First-principles data

DFT-PBEsol predicts that Mg2NiN2 (C2/m) (+1.5% biaxial strain in the (001) plane) has a D(E) averaged from about 0.2 eV below to about 0.2 eV above EF of 0.221 states/eV per atom, an E(ε) − E(0) of 3.977 meV/atom and a half-trace of the in-plane stress tensor (compression negative) of 3.552 GPa.